When CaSc2Te4 (P2/m) is calculated with r²SCAN+rVV10, the volume is 31 A^3/atom.